Crystal; Symmetry; Case; Functional; Remark; Result
ZrO₂(-111) (monoclinic, hydroxylated, bridging OH at 4.5 nm⁻²); -; "Zr atom (in C4H11N2Zr; bonded to 2 N and C, and to 2 O of the surface) of the adsorbed product of the step O-Zr(NMe2)3* → O-Zr(NMe2)(NMeCH2)* + HNMe2 (earlier: Zr(NMe2)4 binds at O-H and loses NMe2 as HNMe2), adsorbed at an areal density of 0.75/nm²"; r2SCAN on r2SCAN+rVV10 geometries; the product may have lower forms; "Bader charge of Zr (ground state) 2.35 e; Bader charge of Zr (with the core hole, counting its charge) 2.29 e; adsorbate's gain of Bader electrons with the core hole (which overstates the charge transfer) 0.47"
HZO; Pc, #7; (N_O–W_Hf) defect complex, polar orthorhombic phase, alternating Hf/Zr (001) layers, charge state +3, O site coordinated by 2 Hf (2.04–2.13 Å) and 1 Zr (2.17 Å); DFT (r2SCAN); -; "Bader charge of Zr (one atom 3.3 Å from the defect's centre) 2.67 e; Bader charge of O (one atom 3.5 Å from the defect's centre) -1.33 e; Bader charge of Hf (one atom 3.6 Å from the defect's centre) 2.66 e; Bader charge of Zr (one atom 3.6 Å from the defect's centre) 2.70 e; Bader charge of O (one atom 3.7 Å from the defect's centre) -1.32 e; Bader charge of O (one atom 3.8 Å from the defect's centre) -1.35 e"